DFT results

the gas-phase dissociative ionization e⁻ + Sn(OH) → Sn⁺ + OH + 2 e⁻
functional: PBE0-D3(BJ)//ωB97X-D3(BJ)
remark: not checked against measurements
thermochemical threshold at 0 K: 10.79 eV